Simulation summary

## BeZn4SSe4 in R3m
HSE06 hybrid DFT results
electron effective mass m*: 0.17 mₑ

## BaGeF in R-3m, No. 166
DFT (PBEsol) results
V/N: 23.2 Å³/atom

## Mg2GeSiAs4 in I-4
PET-OMat-S (machine-learned potential) results
elastic stiffness coefficient c44: 38.30 GPa
isotropic Poisson ratio (VRH): 0.283
isotropic aggregate VP: 4.914 km/s
polycrystalline shear wave velocity: 2.703 km/s
Debye temperature from elastic wave velocities: 307.4 K

## AlAgGeSe4 in I-4, No. 82
PBEsol0 results
calculated band gap: 2.97 eV
experimental value: AlAgGeSe4 (phase not stated): optical gap 2.02 eV (298 K)